First-principles data

* Zn4O3S (I-42m), (100) surface, 11.9 Å film: HSE06 calculated VBM–CBM gap 1.10 eV